First-principles data

- Mo in No. 229, self-supporting film (orientation (110), thickness 1.78 nm), 8-layer slab: PBEsol on rescaled r2SCAN geometries (remark: this method missed its lab check on elements' work functions) work function Φ 4.68 eV
- a-Si₃N₄ with 4.3 NH₂/nm² and 4.3 NH/nm², reaction [C2H3O2]* + RuCp2 → C5H5* + [C2H3O2]Ru(C5H5) (RuCp2 = bis(cyclopentadienyl)ruthenium) at a full inhibitor layer of acetic acid (bound by AcOH + NH2* → C2H3O2* + NH3; 4.3 per nm²), less one molecule per cell,, slab cell with a surface area of 1.16 nm²: r2SCAN+rVV10 (remark: not checked against measurements; from a constrained structure, not a true saddle; its edge-sharing tetrahedra may be unusually reactive; one patch of a glass that a learned potential made; the slab has a lower form) TS energy relative to separated reactants 4.04 eV, activation barrier from the adsorbed state 4.89 eV
- MoO(NH₃)Cl* → MoO(HCl)(NH₂)* on the Mo/N-terminated β-Mo₂N(001) surface: harmonic transition-state theory on RPBE//rev-vdW-DF2 (remark: only an estimate, as no saddle converged) log10 of the forward rate coefficient in s⁻¹ at 200 °C -11.5, log10 of the forward rate coefficient in s⁻¹ at 300 °C -6.9, log10 of the forward rate coefficient in s⁻¹ at 400 °C -3.7, log10 kb(300 °C) in s⁻¹, backward reaction 11.2
- W in place of one Si atom 2.7 Å below the Si-terminated IrSi(011) surface, axes b < a < c: r2SCAN+rVV10 on rescaled rev-vdW-DF2 geometries (remark: the same calculation in rev-vdW-DF2 missed its lab check on pure metals; a whole plane shifted sideways, so it may depend on the slab's size) substitution energy E_sub (W on the Si site, elemental solid reference states) 2.09 eV
- the gas-phase reaction WCl5 + cyclo[NHSiH2NHSiH2] → W(cyclo[NSiH2NHSiH2])Cl4 + HCl, second reactant: a molecular model of a silazane ring of two Si; surface modeled: silicon nitride: r2SCAN-D4//ωB97X-D3(BJ) (remark: not checked against measurements; a structure keeps a stray imaginary mode; strong spin-orbit coupling is left out) reaction enthalpy ΔHr (298 K) -37.9 kJ mol⁻¹
- polar orthorhombic (Pca21) Hf₀.₅Zr₀.₅O₂, (001) layer, -2% biaxial strain, one quasi-random Hf₁₆Zr₁₆O₆₄ structure, lowest polarization-inversion path found with no constraint on the path, 32 formula units: DFT-PBEsol (remark: not checked against measurements; the path passes a structure below both polar states) switching barrier Eb 28.1 meV per formula unit
- GaN, O_N-V_N, ground-state structure at each charge state q: DFT-HSE06 (remark: the pair may not be bound; its two charges lie on unlike sites or axes; not checked against measurements) charge-state transition level (+2/+1) referenced to the VBM 2.48 eV, linear pressure coefficient of ε(+2/+1) − E_VBM -9 meV/GPa, pressure coefficient of the (+2/+1) transition level relative to the conduction band, as depth below the CBM 47 meV/GPa
- F⁻-promoted hydrolytic cleavage of the Si–N bond of Si(NH₂)₃-NH₂ (a cluster representing silicon nitride) in water, 1 M etchant, 3 more waters treated explicitly, associative channel: PBE0-D3(BJ)/SMD//B3LYP-D4 (remark: this method missed its lab check; ωB97M-V's Si-N barriers are far below those from measured etch rates) largest free energy barrier at 25 °C measured from the reactants or any preceding minimum 88.3 kJ mol⁻¹, log10 of the Eyring rate constant per bond (s⁻¹) at 25 °C and 1 M etchant -2.7